DFT results

cubic diamond (carbon), molybdenum substitutional, charge +1, spin 1/2, about C2v symmetry, nucleus: C with 4 C at 1.54 to 1.56 Å, 2.94 Å from the atom with the most spin, mean of 4 alike
functional: r²SCAN on HSE06 geometries
net unpaired spin inside the atomic Voronoi polyhedron: 0.002 electrons

monoclinic zirconia (P2_1/c), iridium at the zirconium position, charge +2, spin 3/2, about C1 symmetry, nucleus: Zr with 7 O at 2.04 to 2.25 Å, 3.23 Å from the atom with the most spin
functional: r²SCAN on HSE06 geometries
net unpaired spin inside the atomic Voronoi polyhedron: 0.001 electrons